1. tetragonal Ba-Zn-In compound BaZnIn3 (I-4m2, no. 119): MACE-MPA-0 (machine-learned potential) energy of formation -0.3 eV per atom
2. SrRhP (P-6m2): rMS-RPBEl energy of formation -0.8 eV per atom
3. cubic yttrium scandium fluoride YScF6 (Fm-3m, no. 225): PBEsol energy of formation -4.0 eV per atom
4. rhombohedral gold indium bismuth antimonide Au2In2BiSb (R3m, no. 160): PBEsol energy of formation -0.1 eV per atom
5. cubic Ba2BiTaO6 (Fm-3m): optB88-vdW (remark: doubtful: it includes the strain energy of another functional's geometry) energy of formation -2.9 eV per atom
6. tetragonal KIn2ClBr2 (I4/mmm, no. 139): PBEsol energy of formation -1.1 eV per atom
7. rhombohedral hafnium titanium carbide Hf2TiC2 (R-3m, no. 166): HSE06 energy of formation -0.8 eV per atom
8. orthorhombic CdSiPBi (I2_12_12_1, no. 24): AM05 energy of formation 0.1 eV per atom
9. rhombohedral Pb4HgSe3Te2 (R3m, no. 160): HSE06 energy of formation -0.4 eV per atom
10. triclinic Cu2ZnGeTe3Se (P1, no. 1): PBEsol energy of formation -0.2 eV per atom
11. monoclinic Hg4SeS2Te (Pm, no. 6): LDA energy of formation -0.2 eV per atom
12. monoclinic InAl3SbAs3 (Pm, no. 6): PET-MAD-S 1.6 (machine-learned potential) energy of formation -0.4 eV per atom
13. cubic Li-La-Pt-Sn compound LiLaPtSn (F-43m, no. 216): r²SCAN energy of formation -0.9 eV per atom
14. orthorhombic barium copper silver germanide Ba2CuAgGe6 (Amm2, no. 38): LDA energy of formation -0.4 eV per atom
15. Ba2PtH4 (I4/mmm): RPA@r2SCAN energy of formation -0.6 eV per atom
16. tetragonal Ba-Zn-Ga-Al compound BaZnGa2Al (I-4m2, no. 119): PET-MAD-S 1.6 (machine-learned potential) energy of formation -0.4 eV per atom
17. hexagonal Na3Sr3P2Sb (P-62m, no. 189): PBEsol energy of formation -0.8 eV per atom
18. KZnSb (P63/mmc): PBEsol energy of formation -0.4 eV per atom
19. tetragonal ZnGa6SiN8 (P-42m, no. 111): BLYP (remark: doubtful: it includes the strain energy of another functional's geometry) energy of formation -0.6 eV per atom
20. monoclinic In3AlN3As (Cm, no. 8): PET-OMat-S (machine-learned potential) energy of formation -0.2 eV per atom
21. ZrPtPdIn (F-43m): LDA energy of formation -0.8 eV per atom
22. tetragonal lutetium indium vanadium oxide LuInV2O8 (I-4, no. 82): HSE06 energy of formation -2.6 eV per atom
23. TiCuAl2 (Fm-3m): HSE06 (remark: doubtful: it includes the strain energy of another functional's geometry) energy of formation -0.1 eV per atom
24. RbInO2 (R-3m): LDA (remark: doubtful: it includes the strain energy of another functional's geometry) energy of formation -1.8 eV per atom
25. orthorhombic Ir-Ni-Ag-Al compound Ir2NiAgAl4 (Cmmm, no. 65): r2SCAN+rVV10 energy of formation -0.6 eV per atom
26. Ba5CaSr3Mg3 (Cmm2): r²SCAN energy of formation 0.0 eV per atom
27. NbMnRu2 (P4/mmm): PBEsol energy of formation -0.1 eV per atom
28. tetragonal hafnium gallium sulfide HfGaS (P4/nmm, no. 129): HSE06 (remark: doubtful: it includes the strain energy of another functional's geometry) energy of formation -1.1 eV per atom
29. monoclinic Sr-Ag-Al-Sn compound Sr6Ag3Al2Sn (C2, no. 5): PBEsol energy of formation -0.3 eV per atom
30. LiTlGeF6 (P312): r2SCAN+rVV10 energy of formation -2.7 eV per atom
31. orthorhombic ordered AlAs0.5Sb0.5 (Pmm2, no. 25): r²SCAN energy of formation -0.4 eV per atom
32. orthorhombic Ta-Fe-Ir-Rh compound Ta2Fe2Ir3Rh (Fmmm, no. 69): PBEsol energy of formation -0.5 eV per atom